Calculated properties

We ran RPBE//rev-vdW-DF2 on the reaction Si2H6* → SiH3SiH2* + H* on Si-terminated C54-TiSi2(111) precovered with 3.9 (Cp) per nm² (cell cross-section 1.82 nm^2) (remark: the layer has a lower arrangement that the search missed; the saddle has no imaginary mode on a rigid slab; getting through the layer probably has a higher barrier) and found that its energy of the transition state relative to the gas-phase reactant is 1.58 eV.
We ran rev-vdW-DF2 on the reaction IrCl(CO)3* → IrCl(CO)2* + CO* on Si-terminated IrSi(011) (axes b < a < c) precovered with 3.8 N(CH3)2 per nm² (cell cross-section 1.57 nm^2) (remark: the saddle has no imaginary mode on a rigid slab) and found that its Ir-C distance in the transition state (breaking bond) is 2.47 Å, its net Bader charge on the adsorbate in the transition state is -1.53 e and its zero-point correction to the forward barrier is 0.00 eV.